Task: estimate the DD-r2SCAN result for a H–Al defect pair (Hᵢ–Al_Si) in α-quartz SiO₂ (P3₂21) (net spin 1 μB at charge -1 and 0 μB at charge -2) (remark: one charge is never the lowest (negative U); the pair isn't bound at some charges; one vibration describes it poorly; such values missed their lab check).
Answer: S (q = -1, from the q = -2 geometry) 67, effective phonon energy at charge -1, -1/-2 configuration coordinate 39 meV, S (q = -2, from the q = -1 geometry) 35, effective phonon energy at charge -2, -1/-2 configuration coordinate 71 meV and emission linewidth at 0 K for hole capture by the -2 charge state 0.74 eV

Task: estimate the HISS result for Au on Si's site next to interstitial Si in diamond cubic Si (Fd-3m) (net spin 1 μB at charge 0 and 0 μB at charge -1, in a metastable form at charge 0) (remark: it has rearranged away from the named sites; one charge is never the lowest (negative U); one vibration describes it poorly; such values missed their lab check).
Answer: S (q = 0, from the q = -1 geometry) 59, effective phonon energy at charge 0, 0/-1 configuration coordinate 8 meV, S (q = -1, from the q = 0 geometry) 40, effective phonon energy at charge -1, 0/-1 configuration coordinate 11 meV and emission bandwidth at 0 K for electron capture by a center of charge 0 0.07 eV

Task: estimate the r²SCAN result for a H–Mg defect pair (Hᵢ–Mg_Hf) in baddeleyite-type HfO₂ (net spin 0 μB at charge +1 and 1 μB at charge 0) (remark: one charge is never the lowest (negative U); one vibration describes it poorly; from an extrapolated curve; such values missed their lab check).
Answer: S (q = +1, from the q = 0 geometry) 36

Q: What does r²SCAN give for Ag in an interstitial position (Agᵢ) in α-Al₂O₃ (net spin 1 μB at charge 0 and 0 μB at charge -1, in a metastable form at charge 0) (remark: one charge is never the lowest (negative U); one vibration describes it poorly; such values missed their lab check)?
A: The S (q = 0, from the q = -1 geometry) is 57, the effective phonon energy at charge 0, 0/-1 configuration coordinate is 26 meV, the S (q = -1, from the q = 0 geometry) is 32, the effective phonon energy at charge -1, 0/-1 configuration coordinate is 42 meV and the emission linewidth at 0 K for hole capture by the -1 charge state is 0.62 eV.

Q: What does HSE give for a Si–N defect pair (Si_Ga–N_O) in InGaZnO₄ (P2/m) (with its cations ordered, on the O site with 2 Ga + 2 Zn neighbours at a mean 2.03 Å, net spin 0 μB at charge +2 and 1 μB at charge +1, in a metastable form at charge +2) (remark: a lower electronic state was found; one vibration describes it poorly; from an extrapolated curve; such values missed their lab check)?
A: The S (q = +1, from the q = +2 geometry) is 130.

Q: What does DD-r2SCAN give for a vacancy of Cd in zinc-blende CdTe (F-43m) (net spin 0 μB at charge 0 and 1 μB at charge -1) (remark: one charge is never the lowest (negative U); one vibration describes it poorly; from an extrapolated curve; such values missed their lab check)?
A: The S (q = 0, from the q = -1 geometry) is 64.

Task: estimate the r²SCAN result for Mg on Ge's site in α-quartz GeO2 (P3121) (net spin 0 μB at charge 0 and 1 μB at charge -1, in a metastable form at charge 0) (remark: it has rearranged away from the named sites; a lower electronic state was found; one vibration describes it poorly; such values missed their lab check).
Answer: S (q = 0, from the q = -1 geometry) 19, effective phonon energy at charge 0, 0/-1 configuration coordinate 38 meV and effective phonon energy at charge -1, 0/-1 configuration coordinate 19 meV

Q: What does HSE give for interstitial H next to interstitial H in β-Si3N4 (P63/m) (net spin 0 μB at charge +2 and 1 μB at charge +1) (remark: one charge is never the lowest (negative U); the pair isn't bound at some charges; one vibration describes it poorly; from an extrapolated curve; such values missed their lab check)?
A: The S (q = +1, from the q = +2 geometry) is 26.

Q: What does DD-r2SCAN give for N in an interstitial position (Nᵢ) in HfZrO₄ (Pc) (net spin 0 μB at charge +1 and 1 μB at charge 0) (remark: a lower electronic state was found; one vibration describes it poorly; such values missed their lab check)?
A: The S (q = +1, from the q = 0 geometry) is 27, the effective phonon energy at charge +1, +1/0 configuration coordinate is 63 meV and the effective phonon energy at charge 0, +1/0 configuration coordinate is 35 meV.

Q: What does HSE give for a F–P defect pair (Fᵢ–P_N) in wurtzite GaN (P6₃mc) (net spin 0 μB at charge +1 and 1 μB at charge 0) (remark: one charge is never the lowest (negative U); one vibration describes it poorly; from an extrapolated curve; such values missed their lab check)?
A: The S (q = 0, from the q = +1 geometry) is 65.